crystal, system, method, remark, calculated change in the band gap on doping (between the host-like band edges) [eV]
P-4m2 InAlP2 with 6.8×10²⁰ Ge atoms/cm³ occupying 6.25% of the In positions, "ordered alloy, neutral dopants in a periodic supercell, undoped r2SCAN lattice parameters, without SOC", DFT (r2SCAN), not checked against measurements; other states lie between the host-like edges, -0.021
"α-Ga2O3 (R-3c) with 1.04 % of the O atoms substituted by H, i.e. 6.5×10²⁰ H per cm³", "periodic neutral impurities, r2SCAN lattice of the undoped host, spin-orbit coupling neglected", DFT (r2SCAN), the same calculation in HSE06 missed its lab check, 0.089
"ZnO (hexagonal, P63mc) with 2.78% V occupancy on the Zn site (1.2×10²¹ cm⁻³)", "periodic neutral impurities, r2SCAN lattice of the undoped host, spin-orbit coupling neglected", TASK on r2SCAN geometries, the same calculation in HSE06 missed its lab check, 0.005
In2O3 (Ia-3) with Mn on 3.12% of the In sites (9.5×10²⁰ cm⁻³), "periodic array of neutral dopants, site beside 6 O, at the undoped r2SCAN lattice, site symmetry 2, no spin-orbit coupling", TASK on r2SCAN geometries, "not checked against measurements; another form is close in energy, and other methods may prefer it; other states lie between the host-like edges", 0.043
"Br-doped ZnSe (F-43m, 6.9×10²⁰ cm⁻³, 3.12% of Se sites substituted)", "periodic neutral impurities, r2SCAN lattice of the undoped host, spin-orbit coupling neglected", TASK on r2SCAN geometries, the same calculation in HSE06 missed its lab check, -0.026
cubic SrTiO3 (Pm-3m) with Ta on 12.5% of the Ti sites (2.1×10²¹ cm⁻³), "periodic array of neutral dopants, at the undoped r2SCAN lattice, no spin-orbit coupling", DFT (r2SCAN), the same calculation in HSE06 missed its lab check; forms that distort the whole host were lower, 0.249
"2H-MoSe2:F (P63/mmc, [F] = 6.7×10²⁰ cm⁻³, 2.08% of Se sites)", "bulk layered crystal, periodic neutral dopants, undoped r2SCAN+rVV10 lattice, site symmetry m, no SOC", LAK on r2SCAN+rVV10 geometries, "not checked against measurements; another form is close in energy, and other methods may prefer it; other states lie between the host-like edges", 0.006
InGaZnO4 (R3m) with Ce on 11.1% of the In sites (1.4×10²¹ cm⁻³), "crystal with Ga and Zn in separate layers, periodic array of neutral dopants, at the undoped r2SCAN lattice, no spin-orbit coupling", LAK on r2SCAN geometries, "the same calculation in HSE06 missed its lab check; dopant states pin the Fermi level, so the carrier count is an estimate", 0.157
F-43m SiGe with [Mg_Si] = 1.5×10²¹ cm⁻³ (6.25% of Si sites), "ordered alloy, neutral dopants in a periodic supercell, undoped r2SCAN lattice parameters, without SOC", DFT (r2SCAN), the same calculation in HSE06 missed its lab check, -0.258
"2H-WSe2:O (P63/mmc, [O] = 6.7×10²⁰ cm⁻³, 2.08% of Se sites)", "layered bulk, neutral dopants in a periodic supercell, undoped r2SCAN+rVV10 lattice parameters, without SOC", LAK on r2SCAN+rVV10 geometries, the same calculation in HSE06 missed its lab check, -0.001
P-4m2 GaAlAs2 with 3.4×10²⁰ Te atoms/cm³ occupying 1.56% of the As positions, "ordered alloy, neutral dopants in a periodic supercell, undoped r2SCAN lattice parameters, without SOC", TASK on r2SCAN geometries, the same calculation in HSE06 missed its lab check, -0.006
anatase TiO2 (I41/amd) with Sb on 1.56% of the Ti sites (4.6×10²⁰ cm⁻³), "periodic array of neutral dopants, at the undoped r2SCAN lattice, no spin-orbit coupling", TASK on r2SCAN geometries, the same calculation in HSE06 missed its lab check, 0.062
"C-doped BP (F-43m, 6.7×10²⁰ cm⁻³, 1.56% of P sites substituted)", "periodic neutral impurities, r2SCAN lattice of the undoped host, spin-orbit coupling neglected", HSE06 on r2SCAN geometries, this method missed its lab check, -0.041
"rutile GeO2:H (P42/mnm) with H_O on 3.12% of O sites, 2.2×10²¹ cm⁻³", "periodic neutral impurities, r2SCAN lattice of the undoped host, spin-orbit coupling neglected", LAK on r2SCAN geometries, the same calculation in HSE06 missed its lab check; its carriers are neither clearly free nor bound, 0.425
γ-InSe (R3m) with Si on 3.12% of the In sites (5.3×10²⁰ cm⁻³), "bulk layered crystal, periodic array of neutral dopants, site beside 3 Se and 1 In (in its layer's upper half, along z), at the undoped r2SCAN+rVV10 lattice, site symmetry 3m, no spin-orbit coupling", HSE06 on r2SCAN+rVV10 geometries, "this method missed its lab check; another form is close in energy, and other methods may prefer it", -0.070
"Al-doped InP (F-43m, 3.1×10²⁰ cm⁻³, 1.56% of In sites substituted)", "ordered neutral dopants, r2SCAN+rVV10 lattice parameters of the pristine host, spin-orbit coupling neglected", TASK on r2SCAN geometries, the same calculation in HSE06 missed its lab check, 0.018
"O-doped AlSb (F-43m, 5.4×10²⁰ cm⁻³, 3.12% of Sb sites substituted)", "neutral dopants in periodic images, cell of undoped host at r2SCAN+rVV10, 3m, no SOC", LAK on r2SCAN geometries, not checked against measurements; other states lie between the host-like edges, 0.065
"Zn-doped GaSb (F-43m, 2.7×10²⁰ cm⁻³, 1.56% of Ga sites substituted)", "ordered neutral dopants, r2SCAN+rVV10 lattice parameters of the pristine host, spin-orbit coupling neglected", DFT (r2SCAN), the same calculation in HSE06 missed its lab check, -0.007
P-4m2 GaAlAs2 doped with 1.4×10²¹ cm⁻³ Be (12.5% of the Ga sites), "ordered alloy, neutral dopants in a periodic supercell, undoped r2SCAN lattice parameters, without SOC", HSE06 on r2SCAN geometries, this method missed its lab check, 0.045
"Zn-site-doped InGaZnO4 (R3m, La/(La + Zn) = 6.25 at.%, N_La = 7.7×10²⁰ cm⁻³)", "crystal with separate Ga and Zn layers, neutral dopants in a periodic supercell, undoped r2SCAN lattice parameters, without SOC", LAK on r2SCAN geometries, the same calculation in HSE06 missed its lab check, 0.114
ZnSe (F-43m) with Na on 3.12% of the Zn sites (6.9×10²⁰ cm⁻³), "periodic array of neutral dopants, at the undoped r2SCAN lattice, no spin-orbit coupling", TASK on r2SCAN geometries, the same calculation in HSE06 missed its lab check, 0.028
AlAs (F-43m) with Ge on 6.25% of the As sites (1.4×10²¹ cm⁻³), "periodic array of neutral dopants, at the undoped r2SCAN lattice, no spin-orbit coupling", LAK on r2SCAN geometries, the same calculation in HSE06 missed its lab check, -0.221
Ge (Fd-3m) with Zn on 3.12% of the Ge sites (1.4×10²¹ cm⁻³), "periodic array of neutral dopants, at the undoped r2SCAN lattice, no spin-orbit coupling, conduction band edge taken at L", DFT (r2SCAN), the same calculation in HSE06 missed its lab check; the band edge that is followed isn't the host's outermost in this method, -0.145
anatase TiO2 (I41/amd) with Ce on 3.12% of the Ti sites (9.1×10²⁰ cm⁻³), "periodic array of neutral dopants, at the undoped r2SCAN lattice, no spin-orbit coupling", LAK on r2SCAN geometries, the same calculation in HSE06 missed its lab check, 0.047
"Li-doped CdTe (F-43m, 4.5×10²⁰ cm⁻³, 3.12% of Cd sites substituted)", "ordered neutral dopants, r2SCAN+rVV10 lattice parameters of the pristine host, spin-orbit coupling neglected", DFT (r2SCAN), the same calculation in HSE06 missed its lab check, 0.064
SnO2 (space group P42/mnm) with 1.04% of the O atoms replaced by Se (5.7×10²⁰ cm⁻³), "neutral dopants in periodic images, cell of undoped host at r2SCAN, C_s, no SOC", TASK on r2SCAN geometries, "the same calculation in HSE06 missed its lab check; another form is close in energy, and other methods may prefer it; other states lie between the host-like edges", 0.088
rutile GeO2 (P42/mnm) with Cl on 2.08% of the O sites (1.5×10²¹ cm⁻³), "periodic array of neutral dopants, at the undoped r2SCAN lattice, no spin-orbit coupling", LAK on r2SCAN geometries, the same calculation in HSE06 missed its lab check, -0.003
F-43m AlAs with [Be_Al] = 1.4×10²¹ cm⁻³ (6.25% of Al sites), "periodic neutral impurities, r2SCAN lattice of the undoped host, spin-orbit coupling neglected", LAK on r2SCAN geometries, the same calculation in HSE06 missed its lab check, -0.027
F-43m BAs with [Ge_As] = 1.1×10²¹ cm⁻³ (3.12% of As sites), "periodic neutral impurities, r2SCAN lattice of the undoped host, spin-orbit coupling neglected", LAK on r2SCAN geometries, the same calculation in HSE06 missed its lab check, -0.071
"2H-MoS2:N (P63/mmc, [N] = 7.7×10²⁰ cm⁻³, 2.08% of S sites)", "layered bulk, neutral dopants in a periodic supercell, undoped r2SCAN+rVV10 lattice parameters, without SOC", TASK on r2SCAN+rVV10 geometries, the same calculation in HSE06 missed its lab check; the band edge that is followed isn't the host's outermost in this method, -0.122
InAs (F-43m) with Sn on 6.25% of the As sites (1.1×10²¹ cm⁻³), "periodic array of neutral dopants, at the undoped r2SCAN+rVV10 lattice, no spin-orbit coupling", DFT (r2SCAN), the same calculation in HSE06 missed its lab check, -0.097
rutile GeO2 (P42/mnm) doped with Mo on 2.08% of the Ge sites (7.5×10²⁰ cm⁻³), "periodic neutral impurities, r2SCAN lattice of the undoped host, spin-orbit coupling neglected", LAK on r2SCAN geometries, not checked against measurements; other states lie between the host-like edges, 0.107